{"compound": "the gas-phase dissociation TaCl5(PH3)⁻ → TaCl4(PH3)⁻ + Cl", "method": "ωB97M-V//ωB97X-D3(BJ)", "remark": "not checked against measurements", "D(0 K) [eV]": 4.09}
{"compound": "dissociative electron attachment to gas-phase MoCl₄(OH) forming OH⁻ and MoCl₄", "method": "PBE0-D3(BJ)//ωB97X-D3(BJ)", "remark": "not checked against measurements", "thermodynamic threshold (T = 0 K) [eV]": 0.85}
{"compound": "isolated neutral Mg–Cs atom pair", "system": "lowest state found, head-on (180° c.m. scattering), c.m. energies", "method": "scalar-relativistic Hartree-Fock", "remark": "not checked against measurements", "r_min at 1000 eV [Å]": 0.543, "r_min at 3000 eV [Å]": 0.3622}
{"compound": "a-InGaZnO₄ obtained at a quenching rate of 3 K ps⁻¹", "system": "O atom (bonded to 2 Ga and 1 Zn at 1.83 to 1.97 Å), sample 3, generated by quenching, no defect introduced", "method": "HSE06 on r2SCAN geometries", "remark": "such values missed their lab check; a learned potential made the glass", "¹⁷O quadrupolar coupling constant C_Q [MHz]": 6.11}
{"compound": "Al₃Sc (scandium trialuminide)", "space_group": "Pm3̄m, no. 221", "system": "N interstitial migration", "method": "RPBE on rescaled r2SCAN geometries", "remark": "not checked against measurements", "activation barrier for 3D migration neglecting zero-point vibrational energy [eV]": 0.92, "activation energy for three-dimensional migration including r2SCAN zero-point energy [eV]": 0.91}
{"compound": "amorphous Al2O3 with 7.2 OH per nm²", "system": "reaction O-H* + MoF6 → O-MoF5* + HF at a full inhibitor layer of ethanol (bound by EtOH + OH* → C2H5O* + H2O; 5.4 per nm²), less one molecule per cell,, 1.11 nm² cell", "method": "r2SCAN+rVV10", "remark": "not checked against measurements; one patch of a glass that a learned potential made; the slab has a lower form", "E_TS relative to the separated reactants [eV]": 0.32, "barrier height measured from the adsorbed state [eV]": 1.18, "transition-state energy difference between the inhibited and uninhibited surfaces (inhibited − uninhibited, each at its best site) [eV]": 1.57, "E(adsorbed products) − E(separated reactants) [eV]": -0.63, "ΔE, separated reactants → separated products [eV]": -0.50}
{"compound": "aqueous conversion of [Pb(NH3)(H2O)5]²⁺ (distorted pentagonal pyramidal, singlet) to [Pb(NH3)(H2O)3]²⁺ (seesaw, singlet)", "system": "water gained or lost referenced to the liquid", "method": "r2SCAN-D4/SMD//B3LYP-D4 with no outer waters", "remark": "not checked against measurements", "standard Gibbs free energy change at 25 °C [kJ mol⁻¹]": -4.3}
{"compound": "amorphous Ga2O3", "system": "O atom (bonded to 3 Ga; to 4 Ga without the defect; 2.60 Å from the defect) at an O vacancy (charge 0; the missing O was bonded to 3 Ga; nearest metals Ga at 1.7 Å, Ga at 1.9 Å, Ga at 3.1 Å, Ga at 3.2 Å and Ga at 3.7 Å)", "method": "r2SCAN meta-GGA", "remark": "such values missed their lab check; a learned potential made the glass; includes a lasting rearrangement of the glass", "¹⁷O quadrupolar coupling constant C_Q [MHz]": 6.50, "η (EFG)": 0.21}
{"compound": "monoclinic (P21/c) Hf0.5Zr0.5O2 with Bi on 12.5% of the cation sites and compensating vacancies on 3.12% of the O sites", "system": "stress-free, one quasi-random Hf14Zr14Bi4O62 cell", "method": "r2SCAN+rVV10", "mean Bi charge state from Bader partitioning, positive for electron loss [e]": 1.97, "mean Hf charge state from Bader partitioning, positive for electron loss [e]": 2.72, "mean Zr charge state from Bader partitioning, positive for electron loss [e]": 2.68, "mean O charge state from Bader partitioning, positive for electron loss [e]": -1.35}
{"compound": "metathesis reaction TiI₄ + SiH₂Cl₂ → TiClI₃ + SiH₂ClI in the gas phase", "method": "ωB97X-D3(BJ)", "298 K reaction entropy at 1 bar [J/(mol K)]": 24.3, "zero-point energy difference (products minus reactants) [kJ mol⁻¹]": -0.6}
{"compound": "the reaction HF* + O* → OH* + F* on Mo(110) precovered with 6.2 O per nm²", "system": "1.12 nm² cell", "method": "r2SCAN+rVV10//rev-vdW-DF2", "remark": "not checked against measurements", "ΔE of reaction with adsorbates at infinite separation [eV]": -0.80}
{"compound": "Si–H bond-breaking reaction of Si(SiH₃)₂(OH)–H, a cluster model for Si, with F⁻(aq)", "system": "3 additional explicit H₂O, etchant at 1 mol L⁻¹, associative reaction path", "method": "PBE0-D3(BJ)/SMD//B3LYP-D4", "remark": "this method missed its lab check; the change with temperature is unreliable", "decadic logarithm of the Eyring–Polanyi rate per bond in s⁻¹ at 80 °C with etchant at 1 mol dm⁻³": -0.3}
{"compound": "gas-phase dissociation AlCl2(OiPr) → AlCl2 + OiPr", "method": "B2GP-PLYP-D3(BJ)//ωB97X-D3(BJ)", "remark": "not checked against measurements", "energy required to break the bond at T = 0 K [eV]": 4.94}
{"compound": "amorphous SiO₂ with 4.1 OH/nm²", "system": "reaction O-H* + Ru(cymene)(chd) → O-Ru(cymene)(chd·H)* (Ru(cymene)(chd) = (1,3-cyclohexadiene)(p-cymene)ruthenium) at a full inhibitor layer of (dimethylamino)trimethylsilane (bound by SiMe3(NMe2) + H* → SiC3H9* + C2H7N; 2.8 per nm²), less one molecule per cell,, 1.45 nm² slab cell, gas phase at 10 Pa", "method": "transition-state theory on optB88-vdW//r2SCAN+rVV10", "remark": "not checked against measurements; an unconfirmed saddle; one patch of a glass that a learned potential made; the slab has a lower form; with estimated vibrations", "activation energy for reaction out of the adsorbed state from the Arrhenius equation at 250 °C [eV]": 1.20, "log10 of the surface reaction rate constant relative to the adsorbed state, k in s⁻¹, T = 250 °C": 0.4, "common logarithm of the rate coefficient for the reverse process (per second) at 250 °C": 9.5, "log₁₀ of the forward reaction rate per surface site (s⁻¹) at 250 °C, back reaction ignored": -3.9}
{"compound": "amorphous In-Ga-Zn-O (In:Ga:Zn = 1:1:4)", "system": "O atom (bonded to 1 In, 1 Ga and 2 Zn; 3.09 Å from the defect) at an O vacancy (charge 0; the missing O was bonded to 1 In and 3 Zn; nearest metals Zn at 1.5 Å, Zn at 1.7 Å, In at 1.9 Å, Zn at 2.5 Å and Zn at 3.6 Å)", "method": "LAK on r2SCAN geometries", "remark": "such values missed their lab check; a learned potential made the glass", "¹⁷O quadrupolar coupling constant C_Q [MHz]": 2.50}
{"compound": "single adsorbed ruthenium atom on (110)-oriented copper strained 3% in biaxial tension", "method": "r2SCAN+rVV10", "remark": "not checked against measurements; the adatom is metastable, as it's lower once it enters or rearranges the surface", "surface migration energy by the hopping mechanism, easiest direction [eV]": 0.440, "hopping barrier in the direction with the second-lowest diffusion barrier [eV]": 1.773, "exchange diffusion barrier with a surface atom [eV]": 0.431}
{"compound": "gaseous Ag(hfac)(NCMe)", "system": "NCMe: acetonitrile, hfac: hexafluoroacetylacetonato", "method": "PBE0-D3(BJ)", "distance from the central Ag to the ligand O atom [Å]": 2.232, "distance from the central Ag to the ligand N atom [Å]": 2.097, "IAO partial charge of the central Ag atom [e]": 0.72, "net Bader charge on the Ag center [e]": 0.72}
{"compound": "Al substitution for Mo at the (112)[11̄0] symmetric tilt GB in C11b-type MoSi₂", "system": "ground-state solute position, one solute per 0.82 nm² of boundary", "method": "r2SCAN meta-GGA", "shortest Al-Si distance from the solute [Å]": 2.60, "shortest Al-Mo distance from the solute [Å]": 3.41, "V_Voronoi of the Al solute [Å3]": 16.3}
{"compound": "phosphosilicate glass with one P to eight Si (modelled as Si32P4O74)", "system": "one NO molecule, at one cell's bottleneck, in a ring of 9 Si, 1 P and 10 O atoms, centred 2.04 Å from the nearest atom of the undisturbed glass, closest contact N to O 2.55 Å", "method": "r2SCAN on r2SCAN+rVV10 geometries", "remark": "not checked against measurements; the glass is a bond-switching model; the search can miss sites where the gas takes an electron or reacts", "activation energy for permeation, from the gas phase to the top of the easiest path through the glass [eV]": 0.77, "activation energy for diffusion, from the most stable site to the top of the easiest path through the glass [eV]": 0.87}
{"compound": "RuAl(110) with 4.0 fluorine atoms per square nanometre on the terrace", "system": "etch step *AlF + *F → AlF2(g) (the Al is an adatom, and takes F from the terrace), A = 1.00 nm² per surface cell", "method": "transition-state theory on r2SCAN+rVV10", "remark": "not checked against measurements; a higher saddle may lie on the way; r2SCAN+rVV10's magnetism here may be an artefact; the products lie above the transition state", "log10(k/s⁻¹) for barrier crossing at 25 °C": 10.6, "log10(k/s⁻¹) for barrier crossing at 250 °C": 11.6, "log10(k/s⁻¹) for barrier crossing at 600 °C": 12.1}
{"compound": "SiH(CH₃)₃(a) → Si(CH₃)₃(a) + H(a) on the Ru(0001) surface with a preadsorbed silicon density of 11.8 atoms/nm²", "system": "lateral cell area: 1.02 nm²", "method": "r2SCAN+rVV10//rev-vdW-DF2", "remark": "the same calculation in rev-vdW-DF2 missed its lab check on clean surfaces' barriers; the surface itself rearranges; counts from the reactant's rearranged layer", "transition-state energy relative to the gas-phase reactant [eV]": -0.27}
{"compound": "V_Mo with a neighbouring H adatom in free-standing 1L 2H-MoSe₂", "method": "r2SCAN+rVV10", "remark": "not checked against measurements", "formation energy when neutral (from H2 gas and bcc Mo) [eV]": 5.78}
{"compound": "SiCl dissociation step on Co/Si-terminated CoSi(100) (SiCl(a) → Cl(a) + Si(a))", "method": "RPBE//rev-vdW-DF2", "E_a from the adsorbed reactant [eV]": 0.09}
{"compound": "GaN (gallium nitride)", "system": "point defect Oᵢ, defect charge +1, spin magnetic moment 1 μ_B", "method": "HSE06 hybrid DFT", "remark": "from a small supercell, whose images affect the defect strongly", "on-site spring constant k_min of oxygen in the most compliant direction [eV/Å²]": 3.0, "middle eigenvalue of the on-site force-constant matrix of O [eV/Å²]": 15.6, "on-site force constant of O along the stiffest direction [eV/Å²]": 47.3}
{"compound": "surface reaction RhCl(PF₃)₂_ads → Rh(PF₃)₂_ads + Cl_ads on single-crystal Rh(211)", "method": "harmonic transition-state theory on r2SCAN+rVV10//rev-vdW-DF2", "remark": "the same calculation in rev-vdW-DF2 missed its lab check on barriers; it probably has a faster way to split; the slab's lower magnetic state isn't used", "300 °C reverse rate constant per site at unit coverages, log10(k/s⁻¹)": 7.0, "log10 γ at 300 °C, γ = reaction probability per gas-surface collision": 0.0}
{"compound": "an SnS-type monolayer of GeSe", "system": "at +2% biaxial strain, relaxed from a polar start", "method": "PBEsol with spin-orbit coupling", "remark": "not checked against measurements", "valence band maximum relative to the vacuum above (at 0.79 of the way from Γ to X) [eV]": -4.631, "conduction band minimum relative to the vacuum above (at 0.79 of the way from Γ to X) [eV]": -3.584}
{"compound": "gas-phase reaction [Mg(NMe2)2]2 → 2 Mg(NMe2)2", "method": "a collision-limit estimate on r2SCAN-D4//PBE0-D3(BJ)", "remark": "not checked against measurements", "log10 of the upper limit to the high-pressure-limit rate constant (s⁻¹) at 200 °C": -9.0, "log10 of the upper limit to the high-pressure-limit rate constant (s⁻¹) at 300 °C": -4.1, "log10 of the upper limit to the high-pressure-limit rate constant (s⁻¹) at 400 °C": -0.6}
{"compound": "gas-phase reaction Y(NMe2)3 + NH3 → Y(NH2)(NMe2)2 + HNMe2", "method": "transition-state theory on ωB97M-V//PBE0-D3(BJ)", "remark": "not checked against measurements; the saddle lies below the separated products; the reactants first form a complex; the barrier from the reactants' complex may be much higher", "log10 k_eff (s⁻¹) per molecule at 100 Pa co-reactant pressure and 400 °C": 6.6}
{"compound": "twin boundary in TaN (WC-type, twin plane (101̄1))", "method": "r2SCAN meta-GGA", "nearest-neighbour N–N spacing (minimum) [Å]": 2.71, "nearest-neighbor N-Ta distance (shortest) [Å]": 2.06, "nearest-neighbour Ta–Ta spacing (minimum) [Å]": 2.78}
{"compound": "(2×1)-reconstructed Si(100) surface with one Si–OH and one Si–H per dimer, all Si–OH on the same side of the row", "system": "O atom (in C2HF3O2; bonded to C, and to Si of the surface) of reacted CF3COOH (inserted into a surface Si-Si bond), adsorbed at a surface density of 0.85 × 10¹⁴ per cm²", "method": "PBEsol ΔSCF on r2SCAN+rVV10 geometries", "remark": "other products may be lower", "O 1s binding energy (referenced to the vacuum level of the adsorbate-free surface, calibrated to one measured line) [eV]": 536.59}
{"compound": "Ni2Al3", "space_group": "P-3m1", "system": "stoichiometric crystal", "method": "PBEsol + transition-state theory with r2SCAN vibrations", "remark": "the same calculation in r2SCAN missed its lab check on diffusion in compounds; leaves out a mechanism that could be faster; a lower path may exist", "local Arrhenius slope −k_B ∂ln D/∂(1/T) at 300 °C for net-transport, non-tracer D of Al within the basal plane [eV]": 3.21, "log10 of the mass-transport (not tracer) diffusion coefficient of Al in cm²/s at 100 °C in the basal plane": -45.1, "log10 of the mass-transport (not tracer) diffusion coefficient of Al in cm²/s at 300 °C in the basal plane": -29.9, "log10 of the mass-transport (not tracer) diffusion coefficient of Al in cm²/s at 400 °C in the basal plane": -25.7}
{"compound": "cubic Y2O3", "space_group": "Ia-3", "system": "interstitial N", "method": "r2SCAN with HSE06 band edges", "remark": "a lower state may be missing; a further charge may be stable", "upper limit of the stable charge-state range [e]": 3}